{"compound": "LiK2F3", "space_group": "No. 15", "method": "mBJ", "conduction-band effective mass [mₑ]": 0.72}